## hydroxylated monoclinic HfO2(-111), with 2.3 terminal OH and 2.3 bridging OH per nm², surface O atom (bonded to 2 Hf, and to In of the adsorbate; 0.7 Å below the adsorbate-free surface's top heavy atom) beside the adsorbed product of the step O-H* + InMe3 → O-InMe2* + CH4, coverage 0.76 per nm²
r2SCAN+rVV10 results
remark: the product may have lower forms
minimum bond distance r_min(O–Hf): 2.05 Å
maximum bond distance r_max(O–Hf): 2.07 Å
surface–adsorbate O–In bond length: 2.14 Å